Calculated properties

| Compound | Case | Theory | Remark | min. E_seg, E(most stable segregation site) − E(most stable site in bulk Mo) [eV] |
|---|---|---|---|---|
| O at the Σ3 (112)[1-10] twin (coherent, symmetric tilt) in bcc Mo | 1.37 solute atoms per nm² | RPBE | the same calculation in r2SCAN missed its lab check | -1.38 |